Within r2SCAN, tetragonal Nb2Rh9Ga (#123) is found to have an interband ε2 (3 eV) of 29 and an interband ε2 (5 eV) of 7.9.